GGA-PBE predicts that orthorhombic MgZnO$_2$ (Pmn2$_1$) (ε_[001] = -0.8%, uniaxial) has a maximum first-shell O–neighbour separation r$_{max}$ of 2.010 Å and a mean strain normal to the load axis of 0.246 %.
GGA-PBEsol gives SnSi2O6 (C2) (-2.4% biaxial strain in the (100) plane) a maximum first-shell O–neighbour separation r$_{max}$ of 1.640 Å and an out-of-plane strain ε$_⊥$ for the (100) orientation of 1.897 %.